Simulation summary

r²SCAN+rVV10 predicts that C10H7BF2N2O2 [P-1] has an EFG tensor eigenvalue Vzz for B of -0.125 ×10²¹ V/m², an EFG asymmetry parameter η at the B site of 0.96, a modulus of the boron nuclear quadrupole coupling e²Qq/h of 0.122 MHz and a highest-frequency B NQR line of 0.070 MHz.

DFT (r2SCAN) predicts that the Y-Pd-Bi compound YPd12Bi3 [P4/mmm] has an EFG tensor eigenvalue Vzz for Y of 1.48 ×10²¹ V/m² and an EFG asymmetry parameter η at the Y site of 0.00.

DFT (r2SCAN) gives the cadmium beryllium oxide CdBeO2 [Pna21] an EFG tensor eigenvalue Vzz for Cd of 4.63 ×10²¹ V/m², an EFG asymmetry parameter η at the Cd site of 0.69, an EFG tensor eigenvalue Vzz for Be of -0.068 ×10²¹ V/m², an EFG asymmetry parameter η at the Be site of 0.75, a modulus of the beryllium nuclear quadrupole coupling e²Qq/h of 0.087 MHz and a highest-frequency Be NQR line of 0.047 MHz.

DFT (r2SCAN) gives Cu2MgSiS4 [I-42m] an EFG tensor eigenvalue Vzz for Cu of -0.83 ×10²¹ V/m², an EFG asymmetry parameter η at the Cu site of 0.00, a modulus of the copper nuclear quadrupole coupling e²Qq/h of 4.40 MHz, a highest-frequency Cu NQR line of 2.20 MHz, an EFG tensor eigenvalue Vzz for Mg of 1.36 ×10²¹ V/m² and an EFG asymmetry parameter η at the Mg site of 0.00.

DFT (r2SCAN) gives the V-W-Cr compound VWCr [Cmcm] an EFG tensor eigenvalue Vzz for Cr of -0.24 ×10²¹ V/m², an EFG asymmetry parameter η at the Cr site of 0.02, a modulus of the chromium nuclear quadrupole coupling e²Qq/h of 0.856 MHz and a highest-frequency Cr NQR line of 0.428 MHz.

DFT (r2SCAN) gives the Ba-Sr-Pd-Sn compound Ba2SrPd4Sn3 [P-4m2] an EFG tensor eigenvalue Vzz for Ba of -4.95 ×10²¹ V/m², an EFG asymmetry parameter η at the Ba site of 0.22, a modulus of the barium nuclear quadrupole coupling e²Qq/h of 28.2 MHz, a highest-frequency Ba NQR line of 14.2 MHz, an EFG tensor eigenvalue Vzz for Sr of 10.6 ×10²¹ V/m² and an EFG asymmetry parameter η at the Sr site of 0.00.

r²SCAN+rVV10 predicts that the rubidium manganese zirconium sulfide Rb2MnZrS4 [Fddd] has an EFG tensor eigenvalue Vzz for S of 3.60 ×10²¹ V/m², an EFG asymmetry parameter η at the S site of 0.79, a modulus of the sulfur nuclear quadrupole coupling e²Qq/h of 6.04 MHz and a highest-frequency S NQR line of 3.32 MHz.

DFT (r2SCAN) predicts that the Ba-Ag-Ga-Al compound Ba2Ag5GaAl4 [Amm2] has an EFG tensor eigenvalue Vzz for Ga of 3.51 ×10²¹ V/m², an EFG asymmetry parameter η at the Ga site of 0.06, a modulus of the gallium nuclear quadrupole coupling e²Qq/h of 14.5 MHz, a highest-frequency Ga NQR line of 7.26 MHz, an EFG tensor eigenvalue Vzz for Al of -1.14 ×10²¹ V/m² and an EFG asymmetry parameter η at the Al site of 0.77.